Calculated properties

With ωB97M-V//ωB97X-D3(BJ), we obtain for the dissociation of gaseous TaOF$_{3}$⁺ into TaF$_{3}$ and O⁺ (remark: not checked against measurements) a dissociation energy (T = 0 K) of 9.75 eV. Calculations on the unimolecular decomposition MoO$_{2}$FCl⁻ → O⁻ + MoOFCl in vacuum with ωB97M-V//ωB97X-D3(BJ) (remark: not checked against measurements; unsure, as CCSD(T) disagrees) yield a dissociation energy (T = 0 K) of 6.91 eV.